{"compound": "neutral Se atom interacting with a neutral Xe atom in vacuum", "system": "lowest electronic state found, head-on collision, vs. center-of-mass energy", "method": "scalar-relativistic r2SCAN", "remark": "not checked against measurements", "distance of closest approach (at 1 eV) [Å]": 2.341, "distance of closest approach (at 3 eV) [Å]": 2.067, "distance of closest approach (at 10 eV) [Å]": 1.792, "distance of closest approach (at 30 eV) [Å]": 1.525, "distance of closest approach (at 100 eV) [Å]": 1.210, "distance of closest approach (at 300 eV) [Å]": 0.933}
{"compound": "neutral Zr atom interacting with a neutral Cd atom in vacuum", "system": "lowest electronic state found, head-on collision, vs. center-of-mass energy", "method": "scalar-relativistic LDA", "remark": "not checked against measurements", "distance of closest approach (at 1 eV) [Å]": 2.170, "distance of closest approach (at 3 eV) [Å]": 2.007, "distance of closest approach (at 10 eV) [Å]": 1.747, "distance of closest approach (at 30 eV) [Å]": 1.473, "distance of closest approach (at 100 eV) [Å]": 1.173, "distance of closest approach (at 300 eV) [Å]": 0.925}
{"compound": "neutral Ne atom interacting with a neutral Nb atom in vacuum", "system": "lowest electronic state found, head-on collision, vs. center-of-mass energy", "method": "scalar-relativistic r2SCAN", "remark": "not checked against measurements", "distance of closest approach (at 1 eV) [Å]": 1.935, "distance of closest approach (at 3 eV) [Å]": 1.717, "distance of closest approach (at 10 eV) [Å]": 1.464, "distance of closest approach (at 30 eV) [Å]": 1.203, "distance of closest approach (at 100 eV) [Å]": 0.904, "distance of closest approach (at 300 eV) [Å]": 0.680}
{"compound": "an isolated pair of neutral He and W atoms", "system": "lowest electronic state found, head-on collision, by centre-of-mass energy", "method": "scalar-relativistic MP2", "remark": "not checked against measurements", "distance of closest approach (at 300 eV) [Å]": 0.4709, "distance of closest approach (at 1000 eV) [Å]": 0.2973, "distance of closest approach (at 3000 eV) [Å]": 0.1829}
{"compound": "neutral Br atom interacting with a neutral Pd atom in vacuum", "system": "lowest electronic state found, head-on collision, vs. center-of-mass energy", "method": "scalar-relativistic CCSD(T)", "remark": "not checked against measurements", "distance of closest approach (at 1 eV) [Å]": 1.832, "distance of closest approach (at 3 eV) [Å]": 1.745, "distance of closest approach (at 10 eV) [Å]": 1.580, "distance of closest approach (at 30 eV) [Å]": 1.373, "distance of closest approach (at 100 eV) [Å]": 1.122, "distance of closest approach (at 300 eV) [Å]": 0.896}
{"compound": "neutral V atom interacting with a neutral Pb atom in vacuum", "system": "lowest electronic state found, head-on collision, vs. center-of-mass energy", "method": "scalar-relativistic CCSD(T)", "remark": "not checked against measurements; lacks spin-orbit coupling, which matters here; less sure, as one determinant describes the pair poorly", "distance of closest approach (at 10 eV) [Å]": 1.714}
{"compound": "neutral He atom interacting with a neutral S atom in vacuum", "system": "lowest electronic state found, head-on collision, vs. center-of-mass energy", "method": "scalar-relativistic LDA", "remark": "not checked against measurements", "distance of closest approach (at 1 eV) [Å]": 1.579, "distance of closest approach (at 3 eV) [Å]": 1.130, "distance of closest approach (at 10 eV) [Å]": 0.912, "distance of closest approach (at 30 eV) [Å]": 0.724, "distance of closest approach (at 100 eV) [Å]": 0.521, "distance of closest approach (at 300 eV) [Å]": 0.3382}
{"compound": "neutral Sb atom interacting with a neutral Hg atom in vacuum", "system": "lowest electronic state found, head-on collision, vs. center-of-mass energy", "method": "scalar-relativistic Hartree-Fock", "remark": "not checked against measurements", "distance of closest approach (at 1 eV) [Å]": 2.538, "distance of closest approach (at 3 eV) [Å]": 2.213, "distance of closest approach (at 10 eV) [Å]": 1.877, "distance of closest approach (at 30 eV) [Å]": 1.588, "distance of closest approach (at 100 eV) [Å]": 1.294, "distance of closest approach (at 300 eV) [Å]": 1.038}
{"compound": "an isolated pair of neutral I and Tl atoms", "system": "lowest electronic state found, head-on collision, by centre-of-mass energy", "method": "scalar-relativistic LDA", "remark": "not checked against measurements", "distance of closest approach (at 300 eV) [Å]": 1.044, "distance of closest approach (at 1000 eV) [Å]": 0.783, "distance of closest approach (at 3000 eV) [Å]": 0.575}
{"compound": "neutral Ca atom interacting with a neutral Tc atom in vacuum", "system": "lowest electronic state found, head-on collision, vs. center-of-mass energy", "method": "scalar-relativistic r2SCAN", "remark": "not checked against measurements", "distance of closest approach (at 1000 eV) [Å]": 0.573, "distance of closest approach (at 3000 eV) [Å]": 0.3929}
{"compound": "neutral Li atom interacting with a neutral S atom in vacuum", "system": "lowest electronic state found, head-on collision, vs. center-of-mass energy", "method": "scalar-relativistic r2SCAN", "remark": "not checked against measurements", "distance of closest approach (at 1 eV) [Å]": 1.433, "distance of closest approach (at 3 eV) [Å]": 1.335, "distance of closest approach (at 10 eV) [Å]": 1.129, "distance of closest approach (at 30 eV) [Å]": 0.848, "distance of closest approach (at 100 eV) [Å]": 0.585, "distance of closest approach (at 300 eV) [Å]": 0.3982}
{"compound": "neutral Hf atom interacting with a neutral Au atom in vacuum", "system": "lowest electronic state found, head-on collision, vs. center-of-mass energy", "method": "scalar-relativistic Hartree-Fock", "remark": "not checked against measurements", "distance of closest approach (at 300 eV) [Å]": 1.000, "distance of closest approach (at 1000 eV) [Å]": 0.767, "distance of closest approach (at 3000 eV) [Å]": 0.582}
{"compound": "neutral Ni atom interacting with a neutral Re atom in vacuum", "system": "lowest electronic state found, head-on collision, vs. center-of-mass energy", "method": "scalar-relativistic LDA", "remark": "not checked against measurements", "distance of closest approach (at 300 eV) [Å]": 0.852, "distance of closest approach (at 1000 eV) [Å]": 0.646, "distance of closest approach (at 3000 eV) [Å]": 0.4728}
{"compound": "an isolated pair of neutral C and Mg atoms", "system": "lowest electronic state found, head-on collision, by centre-of-mass energy", "method": "scalar-relativistic CCSD(T)", "remark": "not checked against measurements", "distance of closest approach (at 1 eV) [Å]": 1.579, "distance of closest approach (at 3 eV) [Å]": 1.466, "distance of closest approach (at 10 eV) [Å]": 1.245, "distance of closest approach (at 30 eV) [Å]": 0.936, "distance of closest approach (at 100 eV) [Å]": 0.646, "distance of closest approach (at 300 eV) [Å]": 0.4488}
{"compound": "neutral Ne atom interacting with a neutral Rh atom in vacuum", "system": "lowest electronic state found, head-on collision, vs. center-of-mass energy", "method": "scalar-relativistic r2SCAN", "remark": "not checked against measurements", "distance of closest approach (at 1 eV) [Å]": 1.984, "distance of closest approach (at 3 eV) [Å]": 1.702, "distance of closest approach (at 10 eV) [Å]": 1.432, "distance of closest approach (at 30 eV) [Å]": 1.190, "distance of closest approach (at 100 eV) [Å]": 0.922, "distance of closest approach (at 300 eV) [Å]": 0.689}
{"compound": "neutral He atom interacting with a neutral Cu atom in vacuum", "system": "lowest electronic state found, head-on collision, vs. center-of-mass energy", "method": "scalar-relativistic ωB97M-V", "remark": "not checked against measurements", "distance of closest approach (at 1 eV) [Å]": 1.490, "distance of closest approach (at 3 eV) [Å]": 1.217, "distance of closest approach (at 10 eV) [Å]": 0.975, "distance of closest approach (at 30 eV) [Å]": 0.764, "distance of closest approach (at 100 eV) [Å]": 0.536, "distance of closest approach (at 300 eV) [Å]": 0.364}